Simulation summary

MoIrSi (space group Pnma) by mBEEF (remark: doubtful: it includes the strain energy of another functional's geometry) → formation energy -0.5 eV/atom
CdI4Nb (space group C2/m, monoclinic) by rev-vdW-DF2 (remark: doubtful: the cells may be in different spin or electronic states, so their differences needn't come from the stated change) → formation energy -0.6 eV/atom